Simulation summary

C₃HfNb₂Ta (R3m), fixed TaNb₂VC₃ cell by DFT (PBE) -> average distance from each atom to its closest neighbor 2.174 angstrom, average distance from the Hf site to its 3 nearest neighbors 2.213 angstrom
Cd₃Se₃SnTe (Pm), fixed SnGe₃Se₃Te cell by rev-vdW-DF2 -> average distance from each atom to its closest neighbor 2.778 angstrom, average distance from the Cd site to its 3 nearest neighbors 2.864 angstrom
W4SeTe7 (Pm), +1.12% shear strain between [001] and [010] by PBE+D3(BJ) -> average distance from each atom to its closest neighbor 2.719 angstrom, shortest W–neighbor distance in the first coordination shell 2.634 angstrom, longest W bond length in the first coordination shell 2.876 angstrom
F₄MgZn (Cmmm), -2.25% biaxial strain parallel to (001), zero out-of-plane strain by DFT (LDA) -> average distance from each atom to its closest neighbor 1.925 angstrom, shortest Mg–neighbor distance in the first coordination shell 1.904 angstrom, longest Mg bond length in the first coordination shell 1.956 angstrom
F₂HLi (R3̄m), +2% biaxial strain parallel to (0001), zero out-of-plane strain by DFT (PBE) -> average distance from each atom to its closest neighbor 1.381 angstrom, shortest Li–neighbor distance in the first coordination shell 2.075 angstrom, longest Li bond length in the first coordination shell 2.075 angstrom
PbSiS4 (P-4m2), on the lattice of GeSiS4 by PBE+D3(BJ) -> average distance from each atom to its closest neighbor 2.310 angstrom, average distance from the Pb site to its 4 nearest neighbors 2.454 angstrom
AlAs₃Ga₂ (Imm2), +3% uniaxial deformation along [010], cell otherwise fixed by DFT (PBEsol) -> average distance from each atom to its closest neighbor 2.476 angstrom, shortest As–neighbor distance in the first coordination shell 2.471 angstrom, longest As bond length in the first coordination shell 2.503 angstrom
InTe, sheet, on the lattice of InSe by DFT (PBEsol) -> average distance from each atom to its closest neighbor 2.763 angstrom, vertical height h between the lowest and highest atoms 5.842 angstrom, average distance from the Te site to its 3 nearest neighbors 2.777 angstrom
SSeSn₂ (R3̄m), fixed Pb₂SSe cell by DFT (PBEsol) -> average distance from each atom to its closest neighbor 2.995 angstrom, average distance from the Sn site to its 6 nearest neighbors 3.001 angstrom
GeS₂ (germanium(IV) sulfide), 2D form, uniaxially strained in-plane by +3%, normal to a shortest lattice vector by DFT (PBEsol) -> average distance from each atom to its closest neighbor 2.250 angstrom, vertical height h between the lowest and highest atoms 2.822 angstrom, shortest S–neighbor distance in the first coordination shell 2.243 angstrom, longest S bond length in the first coordination shell 2.265 angstrom, transverse in-plane strain ε_trans 0.143 %
WMoGe2Si2 (Amm2), +3% biaxial strain in the (001) plane, other dimensions held by DFT (r2SCAN) -> average distance from each atom to its closest neighbor 2.623 angstrom, shortest Ge–neighbor distance in the first coordination shell 2.601 angstrom, longest Ge bond length in the first coordination shell 2.759 angstrom
InN₄Sc₃ (Pmmm), under +1.5% shear between [100] and [010] by DFT (PBE) -> average distance from each atom to its closest neighbor 2.261 angstrom, shortest Sc–neighbor distance in the first coordination shell 2.229 angstrom, longest Sc bond length in the first coordination shell 2.291 angstrom
Au₃KO₂ (P3̄m1), fixed RbAu₃O₂ cell by DFT (PBE) -> average distance from each atom to its closest neighbor 2.341 angstrom, average distance from the K site to its 18 nearest neighbors 3.908 angstrom
AgInSe₂ (silver indium diselenide) (R3̄m), +2.4% uniaxial deformation along [11̄00], cell otherwise fixed by DFT (PBEsol) -> average distance from each atom to its closest neighbor 2.796 angstrom, shortest In–neighbor distance in the first coordination shell 2.807 angstrom, longest In bond length in the first coordination shell 2.822 angstrom
WPI, sheet, on the lattice of WPBr by DFT (PBEsol) -> average distance from each atom to its closest neighbor 2.544 angstrom, vertical height h between the lowest and highest atoms 3.630 angstrom, average distance from the I site to its 3 nearest neighbors 2.754 angstrom
N₂NbTa (C2), -3.6% uniaxial deformation along [100], cell otherwise fixed by DFT (PBE) -> average distance from each atom to its closest neighbor 2.157 angstrom, shortest N–neighbor distance in the first coordination shell 2.156 angstrom, longest N bond length in the first coordination shell 2.252 angstrom